MoRuAu (I4mm) by DFT-PBEsol -> lowest optical phonon at the zone centre (negative if imaginary) 113.5 cm⁻¹
niobium trialuminide (P4/mmm) by DFT-PBEsol -> volume 16.4 Å³/atom
PbCdSnS₃ (P3m1), +0.75% biaxial strain in the (0001) plane by DFT (LDA) -> energy relative to the unstrained cell 0.722 meV/atom, mean in-plane stress, positive in tension 0.731 GPa
PbGe₁₂Si₃ (P3m1) by PET-OMAD-S (machine-learned potential) -> volume 23.1 Å³/atom
Pt₃In (P6₃/mmc) by WC -> density of states within about 0.2 eV of the Fermi level 0.849 states/eV per atom
ZrPbO₄ (I4₁md) by DFT-HSE06 -> computed smallest direct gap 2.419 eV
LaAlSn₂ (P3̄m1) by PET-MAD-S 1.6 (machine-learned potential) -> lowest optical phonon at the zone centre (negative if imaginary) 40.82 cm⁻¹
Ge₃S₂Se (Cmcm) by DFT-r2SCAN -> density 4.661 g/cm³, mean distance to the nearest neighbour 2.474 Å, lattice constant a 5.508 Å, lattice constant b 16.87 Å, lattice constant c 5.536 Å, mean distance from the Ge site to its 6 nearest neighbours 2.786 Å
InGa3PAs3 (R3m), +2% uniaxial strain along [1-100] by DFT-r2SCAN -> lattice constant a 4.099 Å, lattice constant c 39.70 Å, density 5.065 g/cm³, mean distance to the nearest neighbour 2.462 Å, shortest distance from As to its first shell of neighbours 2.440 Å, longest distance from As to its first shell of neighbours 2.570 Å
Sc₂InN₃ (P3̄m1), at 2 GPa by evGW0@PBEsol -> computed smallest direct gap 3.461 eV
Ag₂VPO₆ (C2/m) by DFT-HSE06 -> computed smallest direct gap 3.333 eV
WPd₂ (Immm) by PBEsol+SOC -> density of states within about 0.2 eV of the Fermi level 0.568 states/eV per atom
SrMgRh₂N₂ (P4/mmm) by DFT-HSE06 -> bulk modulus 109 GPa
NbV₂Zn₃ (C2/m) by DFT-r2SCAN -> density of states within about 0.2 eV of the Fermi level 0.630 states/eV per atom
Co₂PbGe₂ (P3̄m1) by SevenNet-l3i5 (machine-learned potential) -> elastic constant C11 109.3 GPa, elastic constant C12 88.60 GPa, elastic constant C13 80.32 GPa, elastic constant C33 192.8 GPa, elastic constant C44 7.63 GPa
ordered Sn₂Se₁.₅S₁.₅ (P2/m) by r2SCAN-L -> density of states within about 0.4 eV of the Fermi level 0.393 states/eV per atom
In₂TeS₄ (C2/m), -2.25% biaxial strain in the (001) plane by MACE-MPA-0+D3(BJ) (machine-learned potential) (remark: without LO-TO splitting) -> highest zone-center phonon 343 cm-1
TlScCl₂F₄ (C2/m) by DFT-PBEsol -> bulk modulus 18 GPa
ScAlCO (P6₃mc), +0.8% uniaxial strain along [1-100] by PET-MAD-S 1.6 (machine-learned potential) -> mean lattice thermal conductivity at 300 K 23.18 W/(m K), lattice thermal conductivity across the c axis at 300 K 24.47 W/(m K), lattice thermal conductivity along the c axis at 300 K 20.60 W/(m K), mean lattice thermal conductivity at 300 K with a single isotope of each element 23.20 W/(m K)
Hf₂TiMnAl₃ (P6mm), +2% uniaxial strain along [11-20], other dimensions held by DFT-r2SCAN (remark: doubtful) -> magnetic moment 0.31 μB/atom
Ta₂Ru (P4/mmm) by PBEsol+DMFT -> largest lasting moment of a d shell in the paramagnet 0.132 μB, largest instantaneous moment of a d shell 1.509 μB, mass enhancement of the quasiparticles 1.087
I3F (Cmc21) by PBEsol+D3(BJ) -> volume 32.3 Å³/atom
ordered Cd₀.₂₅Zn₀.₂₅Hg₀.₅S₀.₂₅Te₀.₇₅ (Amm2) by DFT-r2SCAN -> mean distance from Zn to its 4 nearest neighbours 2.637 Å
ordered NbW₀.₅Mo₀.₅ (C2/m) by r2SCAN+SOC -> density of states within about 0.2 eV of the Fermi level 0.638 states/eV per atom, mean Fermi velocity 6.939 10⁵ m/s
ScMnPb (P6₃/mmc) by MACE-MPA-0 (machine-learned potential) (remark: without LO-TO splitting) -> highest zone-center phonon 196 cm-1
Na2SiSeO6 (R3), +2.25% biaxial strain in the (11-20) plane by evGW0@r2SCAN -> computed band gap 6.07 eV
IrRhPt₁₀ (C2/m) by r2SCAN-L -> density of states within about 0.4 eV of the Fermi level 1.566 states/eV per atom
GeSnO₃ (R3̄c) by DFT-PBEsol -> electron effective mass 1.02 m_e
CdAuSn (F4̄3m) by revTPSS -> density of states within about 0.2 eV of the Fermi level 0.307 states/eV per atom, mean Fermi velocity 11.16 10⁵ m/s
TaMoRu₃Pt₃ (P6̄m2) by DFT-PBEsol -> elastic constant C33 602.5 GPa, elastic constant C44 151.6 GPa, Poisson's ratio (Hill average) 0.285, longitudinal speed of sound in a polycrystal 5.599 km/s, transverse speed of sound in a polycrystal 3.068 km/s, elastic Debye temperature 417.6 K
Fe₂IrZn (P4/mmm) by DFT-PBEsol (remark: without LO-TO splitting) -> highest zone-center phonon 265 cm-1
Ti₂TaGe₃ (P2/m) by DFT-PBEsol -> lowest optical phonon at the zone centre (negative if imaginary) 28.88 cm⁻¹